Simulation summary

- CTe2 [Cmce], at 3 GPa: r²SCAN+D3(BJ) volume 26.7 Å³ per atom
- In3Al2NSb4 [C2]: r²SCAN (remark: doubtful: the gap is so narrow that the bands may be crossed or inverted) calculated band gap 0.03 eV
- orthorhombic barium copper silver oxide Ba4CuAgO8 [Cmmm]: r²SCAN formation energy -1.90 eV per atom
- orthorhombic silver silicide Ag5Si [Amm2]: rMS-RPBEl (remark: doubtful: it includes the strain energy of another functional's geometry) formation energy 0.12 eV per atom
- Cs2AgSiBr5Cl [I4mm]: HSE03 (remark: doubtful: this method may have relaxed the cell to another structure than the given one) density of states within about 0.2 eV of the Fermi level 0.167 states/eV per atom
- rhombohedral lead mercury selenide Pb4HgSe5 [R-3m]: HSE06 density 8.435 g/cm³, mean distance to the nearest neighbour 3.022 Å, lattice constant a 4.309 Å, lattice constant c 52.30 Å, mean distance from the Hg site to its 6 nearest neighbours 2.920 Å
- cubic H6 Rb2 Si1 [Fm-3m]: BLYP calculated smallest direct gap 2.549 eV
- tetragonal F4 La2 Se2 Sr1 [I4/mmm]: SevenNet-0+D3(BJ) (machine-learned potential) bulk modulus 64 GPa
- rhombohedral In7 N2 P2 Sb3 [R3m]: PET-OMat-S (machine-learned potential) volume 27.1 Å³ per atom
- tetragonal Nb-In compound Nb8In [I4/mmm]: LDA density of states within about 0.2 eV of the Fermi level 1.097 states/eV per atom
- triclinic Cd1 Hg2 Se2 Te3 Zn2 [P1], P1 site ordering, fraction of unlike pairs = 54%: HSE06 (remark: doubtful: it includes the strain energy of another functional's geometry) energy relative to the Cm order with 54% unlike pairs -0.092 meV/atom
- GaAlAs2 [P-4m2], +3.6% shear strain between [100] and [001]: HSE03 calculated smallest direct gap 1.662 eV
- trigonal Hf1 S1 Se5 Sn2 [P3m1], ε_[1-100] = +0.75%, uniaxial: HSE06+D3 calculated band gap 1.34 eV
- cubic neptunium phosphide NpP [Pm-3m]: PBEsol formation energy -0.54 eV per atom
- cubic H1 I1 [Fm-3m], under an applied pressure of 1.5 GPa: r²SCAN-L reflectance at 589 nm 72.67 %, refractive index at 589 nm 3.479, extinction coefficient at 589 nm 5.555, refractive index at 193 nm 2.391, extinction coefficient at 193 nm 0.219
- antiperovskite Ba3SnO, +1.5% (001) biaxial strain: PBEsol energy relative to the unstrained cell 3.529 meV/atom, mean in-plane stress, positive in tension 1.184 GPa